r²SCAN with a full core hole predicts that an O atom (neighbours Ga at 2.09 Å (which has 5 O), In at 2.18 Å (5 O), In at 2.18 Å (6 O), Zn at 2.29 Å (4 O), In at 2.29 Å (6 O)) in amorphous multicomponent oxide with In, Ga and Zn cations in a mole ratio of 3:1:1 (pristine structure from quench run 7, 1 eV line broadening, absolute energy scale set by the measured peak of ZnO) (remark: not checked against measurements; a learned potential made the glass) has a σ<sub>peak</sub> (O K-edge absorption, 1st of 4 peaks) of 1.12 Mb, a X-ray absorption cross-section σ at the 2nd of 4 O K-edge peaks of 0.72 Mb, an O K-edge XANES peak cross-section (peak 3 of 4) of 0.61 Mb and a maximum cross-section of the 4th of 4 peaks in the O K-edge absorption spectrum of 0.49 Mb. HSE06 on r²SCAN+rVV10 geometries predicts that wurtzite ZnO with 4.17% Li on the cation sublattice compensated by V_O on 2.08% of O sites (stress-free, one Zn<sub>46</sub>Li<sub>2</sub>O<sub>47</sub> SQS, homogeneous ferroelectric reversal along the path through the layered-hexagonal nonpolar reference) (remark: not checked against measurements) has a ferroelectric switching barrier of 111.2 meV per formula unit. TASK predicts that O vacancy near the amorphous La<sub>2</sub>O<sub>3</sub>/amorphous SiO<sub>2</sub> interface (site in the amorphous SiO<sub>2</sub> film, 3.3 Å off interface 1, CN = 2 (Si)) (remark: one site in one model; one charge is only metastable; the same calculation in HSE06 missed its lab check) has a (+1/0) charge transition level above the a-La<sub>2</sub>O<sub>3</sub> VBM of -0.26 eV. HSE predicts that a Li–Li defect pair (Li<sub>Ga</sub>–Li<sub>i</sub>) in alpha-gallium mononitride (ground-state configuration in each charge state) (remark: not checked against measurements) has a lowest principal value of the force dipole tensor at defect charge q = +1, Fermi level at the top of the valence band (positive when it dilates the crystal) of 5.8 eV, a median eigenvalue of P<sub>ij</sub> for q = +1 and E<sub>F</sub> = E<sub>v</sub> (positive = lattice expansion) of 10.5 eV and a highest principal component of the elastic dipole tensor, P<sub>max</sub> (charge state +1, Fermi level at the valence band maximum, positive for expansion of the host) of 11.0 eV. HSE06 ΔSCF on r²SCAN+rVV10 geometries gives a surface O atom (bonded to 3 In, and to Mg of the adsorbate; 0.4 Å below the adsorbate-free surface's top heavy atom) beside the adsorbed product of the step O-H* + MgCp2 → O-Mg(C5H5)* + CpH on surface-hydroxylated bixbyite-structured In<sub>2</sub>O<sub>3</sub>(111) bearing 3.4 bridge-bonded OH per nm² (0.56 nm⁻² coverage) (remark: its lab check passed, but had no case like this; the product may have lower forms) an E<sub>B</sub>(O 1s) (adsorbate-free surface E<sub>vac</sub> = 0, calibrated to one experimental line) of 533.88 eV and an O 1s core-level shift with respect to the substrate line of 0.05 eV. harmonic transition-state theory on optB88-vdW//rev-vdW-DF2 predicts that cyclo[C(CH<sub>3</sub>)(O)CHCHCHCH](ads) → CH<sub>3</sub>C(O)CHCHCHCH(ads) on Pt(111) (remark: the same calculation in rev-vdW-DF2 missed its lab check on barriers) has a log₁₀ of the forward rate constant k<sub>f</sub> (s⁻¹) at 200 °C of 5.5, a log₁₀ of the forward rate constant k<sub>f</sub> (s⁻¹) at 300 °C of 6.9, a log₁₀ of the forward rate constant k<sub>f</sub> (s⁻¹) at 400 °C of 8.0 and a log10 of the reverse rate constant in s⁻¹ at 300 °C of 2.0. HSE gives a N–Y defect pair (N<sub>O</sub>–Y<sub>Zr</sub>) in zircon (ZrSiO<sub>4</sub>) (q = 0, S = 1, approx. Cs point group) (remark: such values missed their lab check; not corrected for spin contamination; values under 150 MHz may be the supercell's) an axial ZFS D<sub>SS</sub> from the spin-spin interaction alone of 45673 MHz and a magnitude of the zero-field splitting parameter E (spin-spin contribution only) of 37 MHz. DD-r²SCAN predicts that a vacant Ge site in rutile germanium(IV) oxide (total magnetic moment 1 μB for q = -3 and 0 μB for q = -4) (remark: such values missed their lab check) has a Franck–Condon shift d<sub>FC</sub> in charge state -3, from the geometry of charge state -4 of 1.32 eV, a dimensionless Huang–Rhys coupling constant S for the defect relaxing in charge state -3 from its charge -4 geometry of 28, an effective vibrational energy ħΩ of the charge -3 state along the -3/-4 configuration coordinate of 42 meV, a Franck–Condon shift d<sub>FC</sub> in charge state -4, from the geometry of charge state -3 of 1.63 eV, a dimensionless Huang–Rhys coupling constant S for the defect relaxing in charge state -4 from its charge -3 geometry of 32 and an effective vibrational energy ħΩ of the charge -4 state along the -3/-4 configuration coordinate of 47 meV. LDA on r²SCAN+rVV10 geometries gives a free-standing (111) film of 6 cation layers cut from monoclinic (P21/c) ZrO2 (bare, doped with 1 Ti for Zr per 49 Å² cell, dopants in the middle layers) (remark: not checked against measurements) a solution energy relative to rutile TiO<sub>2</sub> and monoclinic ZrO<sub>2</sub> of 0.327 eV per Ti and an absolute difference in vacuum-level step between the doped and undoped films of 0.19 eV. r²SCAN predicts that a Zn atom (bonded to 4 O and 1 H; to 5 O without the defect; 2.03 Å from the defect) at an O vacancy holding one H (charge +1; as H on metal; the missing O was bonded to 2 Ga and 1 Zn; nearest metals Ga at 1.7 Å, Zn at 2.0 Å, Ga at 2.5 Å, Ga at 2.8 Å and Ga at 3.2 Å) in amorphous GaZnO_x (Ga/Zn = 5/1) (remark: not checked against measurements; a learned potential made the glass; without the cell's charged background, about 0.2 eV higher per unit of positive charge; with the core hole its sign may differ) has a Zn 1s binding energy shift in the initial-state approximation, relative to the Zn mean in the pristine film of 0.60 eV and an initial-state zinc 1s core-electron binding energy minus that of the same atom without the defect of 0.67 eV. r²SCAN+rVV10 predicts that a free-standing (0001) film of 4 cation layers cut from hexagonal (P-3m1) La<sub>2</sub>O<sub>3</sub> (indices based on a 3.9 × 3.9 × 6.1 Å unit cell, -2% in-plane biaxial strain, no adsorbates) (remark: not checked against measurements; the k-mesh can miss a band edge) has a bulk-referenced electron affinity (average of the two surfaces) of 1.70 eV. TASK on r²SCAN+rVV10 geometries predicts that 2H-MoS<sub>2</sub> (space group P63/mmc) doped with 2.3×10²¹ cm⁻³ zirconium occupying 12.5% of the molybdenum sites (neutral dopants periodically arranged in the layered bulk, cell fixed to the undoped r2SCAN+rVV10 one, spin-orbit interaction omitted) (remark: not checked against measurements) has a dopant-induced energy shift of the lowest-lying state split from the valence-band edge of -0.667 eV, a spectral weight w of the lowest-lying state split from the VB edge of 16 %, an energy of the second-lowest VBM-derived level in the doped crystal relative to the undoped VBM of 0.361 eV and a share of the valence-band-edge spectral weight in the second-lowest split level of 80 %. binary-encounter-Bethe (BEB) theory on G0W0 levels//ωB97X-D3(BJ) gives gaseous Te(NH2)(NEtMe) (name: amido(ethylmethylamido)tellurium) (remark: not checked against measurements) a total electron ionization cross section at 50 eV of 19.3 Å², a total electron ionization cross section at 70 eV of 19.9 Å², a total electron ionization cross section at 100 eV of 19.0 Å², a total electron ionization cross section at 200 eV of 14.7 Å², a total electron ionization cross section at 500 eV of 8.45 Å² and a total electron ionization cross section at 1000 eV of 5.08 Å². HSE predicts that a Sn–Zr defect pair (Sn<sub>Si</sub>–Zr<sub>Si</sub>) in alpha-quartz silicon(IV) oxide (P3<sub>2</sub>21) (ground-state configuration in each charge state) (remark: the pair may not be bound; not checked against measurements) has a minimum principal component of the elastic dipole tensor for q = 0 (positive = expansive) of 3.8 eV, an intermediate eigenvalue of the elastic dipole tensor in charge state 0 (positive for lattice expansion) of 4.9 eV and an elastic dipole tensor, max. principal value (q = 0, > 0 for expansion) of 12.4 eV. r²SCAN predicts that Te-doped AlSb (F-43m, 5.4×10²⁰ cm⁻³, 3.12% of Sb sites substituted) (non-SOC calculation, ordered array of charge-neutral dopants, undoped r2SCAN+rVV10 cell parameters) (remark: not checked against measurements; the sampled k-points may miss some valleys) has an E<sub>F</sub> − E<sub>C</sub> (undoped host with the same number of electrons in jellium) of 0.181 eV. harmonic transition-state theory on optB88-vdW//rev-vdW-DF2 gives *CH<sub>3</sub>NC(CH<sub>3</sub>)NC → *CH<sub>2</sub>NC(CH<sub>3</sub>)NC + *H over Co(0001) (remark: the same calculation in rev-vdW-DF2 missed its lab check on barriers) a log₁₀ of the forward rate constant k<sub>f</sub> (s⁻¹) at 200 °C of 4.5, a log₁₀ of the forward rate constant k<sub>f</sub> (s⁻¹) at 300 °C of 5.9, a log₁₀ of the forward rate constant k<sub>f</sub> (s⁻¹) at 400 °C of 6.8 and a log10(k<sub>rev</sub>/s⁻¹) at 300 °C, per site at unit coverages of 7.0.